DFT results

At the DFT (PBEsol) level, Fe₃Ga (Immm, no. 71) shows a net magnetization of 1.7 μB/atom.
According to hybrid DFT (HSE06), UReB₃ (P6₃/mmc, no. 194) (+3.6% biaxial strain in the (0001) plane) has a N(E) within ~0.2 eV of EF of 0.250 states/eV per atom, a strain-induced change in total energy of 56.61 meV/atom and an average in-plane stress (tensile positive) of 21.43 GPa.
At the DFT (PBEsol) level, La2NiO4 (I4/mmm) (+1.8% shear strain between [100] and [001]) (remark: not the ground state) shows a N(E) within ~0.2 eV of EF of 0.261 states/eV per atom, a spin polarization ratio near the Fermi energy of -57.48 % and a largest local spin magnetic moment μ_spin of 0.365 μB. Measurements on unstrained La2NiO4 (phase not stated) find an ordered moment of 1.68 μB (for Ni, neutron diffraction).
According to PET-MAD-S 1.6 (machine-learned potential), NaSnAs (P6₃mc, no. 186) has a bulk modulus B of 33 GPa.